{"compound": "Y₄ScAs₅", "space_group": "I4/m", "method": "r²SCAN", "ΔHf [eV per atom]": -1.8}
{"compound": "Zr2TiSi2", "space_group": "P4/mbm", "method": "r²SCAN", "ΔHf [eV per atom]": -0.9}
{"compound": "titanium orthosilicate", "space_group": "P4̄2₁m", "method": "PBEsol", "ΔHf [eV per atom]": -2.9}
{"compound": "BaGa₂Se₄", "space_group": "Cccm", "method": "r2SCAN+D3(BJ)", "ΔHf [eV per atom]": -1.3}
{"compound": "Hf₂CoSn", "space_group": "P2₁/m", "method": "r2SCAN+rVV10", "remark": "doubtful: it includes the strain energy of another functional's geometry", "ΔHf [eV per atom]": -0.3}
{"compound": "Ag₆GeSO₈", "space_group": "I4₁/amd", "method": "PBEsol", "ΔHf [eV per atom]": -0.8}
{"compound": "Bi₆O₈ICl", "space_group": "I4/mmm", "method": "MACE-MPA-0 (machine-learned potential)", "ΔHf [eV per atom]": -1.4}
{"compound": "TiMoSe₄", "space_group": "C2/m", "system": "two-dimensional (2D) nanosheet, thickness 1 layer", "method": "r2SCAN+D3(BJ)", "ΔHf [eV per atom]": -0.8}
{"compound": "La₂Pt₆Zn", "space_group": "P3̄m1", "method": "HSE06", "remark": "doubtful: it includes the strain energy of another functional's geometry", "ΔHf [eV per atom]": -1.0}
{"compound": "MgVI₄", "space_group": "P2/m", "method": "LDA", "remark": "doubtful: it includes the strain energy of another functional's geometry", "ΔHf [eV per atom]": -1.0}
{"compound": "TaPtSi", "space_group": "Pnma", "method": "AM05", "remark": "doubtful: it includes the strain energy of another functional's geometry", "ΔHf [eV per atom]": -0.8}
{"compound": "Ru₂Pt₂CuAgAl₁₂", "space_group": "I4mm", "method": "BEEF-vdW", "remark": "doubtful: it includes the strain energy of another functional's geometry", "ΔHf [eV per atom]": -0.3}